DFT results

formula, symmetry, system, method, adsorption energy of F by r2SCAN [eV]
AuFeB(001) surface, "Cmcm, #63", slab: large, r2SCAN, -1.10